DFT results

non-crystalline In-Ga oxide of metal composition In:Ga = 1:1, O atom (bonded to 1 In and 2 Ga; 3.45 Å from the defect) at interstitial H (charge +1; as a hydroxyl; nearest metals Ga at 2.4 Å, Ga at 2.5 Å, In at 2.6 Å, In at 2.6 Å and In at 2.7 Å) / r2SCAN (remark: such values missed their lab check; a learned potential made the glass) / quadrupole coupling C_Q of ¹⁷O: 5.89 MHz / field-gradient asymmetry η: 0.19